First-principles data

orthorhombic MnNi₃ in Pmmm, No. 47 by DFT-PBEsol (remark: doubtful: it includes the strain energy of another functional's geometry) -> enthalpy of formation 0.0 eV/atom